Computed values

BaBi2Ca2 [P-3m1] was studied in PBEsol+D3(BJ), where its static relative permittivity equals 15.